diffusion of Co along the fcc Rh Σ5 (210)[001] symmetric tilt GB by RPBE (remark: the same calculation in r2SCAN missed its lab check) => activation energy for diffusion along [001] (including any defect formation energy) 1.49 eV, activation energy for diffusion along [1-20] (including any defect formation energy) 2.00 eV, activation energy difference relative to bulk diffusion, along the easiest direction -1.72 eV, Q_gb,min − Q_bulk + E_seg -1.93 eV
diffusion of Ti along the fcc Cu Σ5 (210)[001] symmetric tilt GB by r²SCAN (remark: this method missed its lab check) => activation energy for diffusion along [001] (including any defect formation energy) 1.03 eV, activation energy for diffusion along [1-20] (including any defect formation energy) 1.55 eV
C diffusion along the Σ7 (0001) twist grain boundary in hcp Ru by GGA-PBEsol (remark: the same calculation in r2SCAN missed its lab check) => activation energy for diffusion along [3-1-20] (including any defect formation energy) 2.04 eV, activation energy for diffusion along [-15-40] (including any defect formation energy) 2.04 eV, activation energy difference relative to bulk diffusion, along the easiest direction 0.46 eV, Q_gb,min − Q_bulk + E_seg -0.89 eV
intergranular diffusion of Th along the Σ9 (114)[1-10] symmetric tilt boundary in fcc Ir by RPBE (remark: the same calculation in r2SCAN missed its lab check) => activation energy for diffusion along [1-10] (including any defect formation energy) 1.90 eV, activation energy for diffusion along [22-1] (including any defect formation energy) 4.54 eV, activation energy difference relative to bulk diffusion, along the easiest direction -0.96 eV, Q_gb,min − Q_bulk + E_seg -4.20 eV